Simulation summary

compound  space group  case  method  result
Ba2SiSe2S2  P21/m  (10-1) surface  r2SCAN  ionization energy 4.55 eV
TaTi2C2  C2/c, monoclinic  point defect Fe(i)  r2SCAN  binding energy of one added Fe atom -2.92 eV; volume that one added Fe atom takes up 10.5 Å³; change of the cell's net moment with one Fe atom added 0.00 μB
D019 Co3Pt  P63/mmc  (0001) surface  r2SCAN  work function 4.91 eV
ScSbO3  R3m, rhombohedral  -  r2SCAN+rVV10  density 4.90 g/cm³; energy above competing phases 72 meV/atom; cohesive energy 5.70 eV/atom
SnIn2ZnO6  R3, rhombohedral  point defect Zn(Sn)  r2SCAN, against HSE06's band edges  defect's donor level, below the conduction-band bottom 2.45 eV; defect's acceptor level, above the valence-band top 1.44 eV; defect's deepest level, from the nearer band edge 1.44 eV
GaLaSe2  Pm, monoclinic  -  HSE06+D3  computed least direct gap 1.64 eV; computed band gap with spin-orbit coupling 0.85 eV; density 6.50 g/cm³; energy above competing phases -2 meV/atom
MoYO3  Pnma, orthorhombic  -  r2SCAN  energy of formation -2.81 eV/atom
PbPt2Ca2  C2/c, monoclinic  -  r2SCAN  bulk modulus 73 GPa